Computed values

Calculations on ErCuSb2 (erbium copper antimonide) [P4/nmm] with r2SCAN yield a mean Bader basin volume V_Bader of Er of 16.7 Å3, a mean Bader basin volume V_Bader of Cu of 14.9 Å3 and a mean Bader basin volume V_Bader of Sb of 28.9 Å3. Calculations on YPd6P4 (yttrium palladium phosphide) [P-6m2] with r2SCAN yield a mean Bader basin volume V_Bader of Y of 14.5 Å3, a mean Bader basin volume V_Bader of Pd of 15.7 Å3 and a mean Bader basin volume V_Bader of P of 15.4 Å3. With r2SCAN, we obtain for Ba3Sn2O7 (barium tin oxide) [I4/mmm] a mean Bader basin volume V_Bader of Ba of 23.0 Å3, a mean Bader basin volume V_Bader of Sn of 9.6 Å3 and a mean Bader basin volume V_Bader of O of 13.9 Å3. With r2SCAN, we obtain for ErAl3 [Pm-3m] a mean Bader basin volume V_Bader of Er of 16.2 Å3 and a mean Bader basin volume V_Bader of Al of 19.4 Å3. With r2SCAN+rVV10, we obtain for LiTlSn2I6 (lithium thallium tin iodide) [R3] a mean Bader basin volume V_Bader of Li of 4.3 Å3, a mean Bader basin volume V_Bader of Tl of 32.9 Å3, a mean Bader basin volume V_Bader of Sn of 25.5 Å3 and a mean Bader basin volume V_Bader of I of 50.5 Å3. Calculations on Sr3Pd2Cu [Pnma] with r2SCAN yield a mean Bader basin volume V_Bader of Sr of 22.4 Å3, a mean Bader basin volume V_Bader of Pd of 38.6 Å3 and a mean Bader basin volume V_Bader of Cu of 22.4 Å3. Calculations on SrAuIn5 intermetallic [P4/mmm] with r2SCAN yield a mean Bader basin volume V_Bader of Sr of 18.9 Å3, a mean Bader basin volume V_Bader of Au of 26.6 Å3 and a mean Bader basin volume V_Bader of In of 27.4 Å3. With r2SCAN+rVV10, we obtain for Ni5PtTe12 (nickel platinum telluride) [C2/m] a mean Bader basin volume V_Bader of Ni of 12.4 Å3, a mean Bader basin volume V_Bader of Pt of 20.6 Å3 and a mean Bader basin volume V_Bader of Te of 28.8 Å3. With r2SCAN, we obtain for YScCu2Ge2 (yttrium scandium copper germanide) [P-3m1] a mean Bader basin volume V_Bader of Y of 15.8 Å3, a mean Bader basin volume V_Bader of Sc of 11.0 Å3, a mean Bader basin volume V_Bader of Cu of 16.2 Å3 and a mean Bader basin volume V_Bader of Ge of 23.5 Å3. Calculations on Sc2Zn intermetallic [Cmcm] with r2SCAN yield a mean Bader basin volume V_Bader of Sc of 15.2 Å3 and a mean Bader basin volume V_Bader of Zn of 28.0 Å3. Calculations on Ti4Fe2In5 intermetallic [P2/m] with r2SCAN yield a mean Bader basin volume V_Bader of Ti of 11.9 Å3, a mean Bader basin volume V_Bader of Fe of 16.7 Å3 and a mean Bader basin volume V_Bader of In of 24.0 Å3. Calculations on Ac2MgH8 (actinium magnesium hydride) [Imm2] with r2SCAN yield a mean Bader basin volume V_Bader of Ac of 22.8 Å3, a mean Bader basin volume V_Bader of Mg of 6.3 Å3 and a mean Bader basin volume V_Bader of H of 10.0 Å3. With r2SCAN+rVV10, we obtain for Na2BeGeCl6 [R3] a mean Bader basin volume V_Bader of Na of 9.4 Å3, a mean Bader basin volume V_Bader of Be of 2.1 Å3, a mean Bader basin volume V_Bader of Ge of 19.0 Å3 and a mean Bader basin volume V_Bader of Cl of 33.8 Å3. Calculations on ScPd4Sn intermetallic [C2/m] with r2SCAN yield a mean Bader basin volume V_Bader of Sc of 10.0 Å3, a mean Bader basin volume V_Bader of Pd of 17.9 Å3 and a mean Bader basin volume V_Bader of Sn of 17.3 Å3. Calculations on CoRh2Pt5 [Fmmm] with r2SCAN yield a mean Bader basin volume V_Bader of Co of 10.1 Å3, a mean Bader basin volume V_Bader of Rh of 13.6 Å3 and a mean Bader basin volume V_Bader of Pt of 15.9 Å3. With r2SCAN, we obtain for Ti8TaNb6 [R-3] a mean Bader basin volume V_Bader of Ti of 14.1 Å3, a mean Bader basin volume V_Bader of Ta of 23.1 Å3 and a mean Bader basin volume V_Bader of Nb of 21.9 Å3.